With OFR2, we obtain for Al substituting for Ge in CaPtGe [P21/c] (25% Al) a N(E) within ~0.4 eV of E_F of 0.325 states/eV per atom.
Calculations on MgSc2Si2 [P4/mbm] with GGA-PBEsol yield a N(E) within ~0.4 eV of E_F of 0.406 states/eV per atom.
Calculations on the Ga_Au defect in Au [I4/mmm] (1 out of 36) with r²SCAN yield a N(E) within ~0.4 eV of E_F of 0.276 states/eV per atom.
Calculations on Au substituting for Rh (site 1 of 2) in Ca2Rh4NiB4 [Fmmm] (1 in 12) with SOGGA yield a N(E) within ~0.4 eV of E_F of 0.221 states/eV per atom.
Calculations on the In_Ag defect (11-fold site) in La2Ag3Cu2 [C2/m] (1 out of 12) with rVV10 yield a N(E) within ~0.4 eV of E_F of 0.616 states/eV per atom.
Calculations on Sc2Zr2Fe2Si3Ge [Cm] with r²SCAN yield a N(E) within ~0.4 eV of E_F of 0.628 states/eV per atom and a ScZrFeGe2–ScZrFeSi2 mixing energy (C2/m endmembers as reference) of 17.40 meV per atom.
Calculations on Pd6Ni2AgSn3 [C2/m] with r²SCAN (remark: doubtful: the average over energy may be far from the value at the Fermi level itself, and can even change the other way) yield a N(E) within ~0.4 eV of E_F of 0.339 states/eV per atom.
Calculations on MgMn2Zn3Se6 [P-62m] with BLYP yield a N(E) within ~0.4 eV of E_F of 0.073 states/eV per atom, a spin polarisation in the vicinity of the Fermi level of 75.87 % and a maximum atom-resolved spin moment of 4.446 Bohr magnetons.
Calculations on Bi substituting for Nb in Sc3NbO [R-3m] (1 in 7) with r²SCAN yield a N(E) within ~0.4 eV of E_F of 0.823 states/eV per atom.
With HISS, we obtain for tetragonal YC2 a N(E) within ~0.4 eV of E_F of 0.210 states/eV per atom.
Calculations on Nb2WMoSe8 [P3m1] with r²SCAN+rVV10 yield a N(E) within ~0.4 eV of E_F of 0.379 states/eV per atom.
With OFR2, we obtain for SrRh2SiGe [I4mm] a N(E) within ~0.4 eV of E_F of 0.347 states/eV per atom.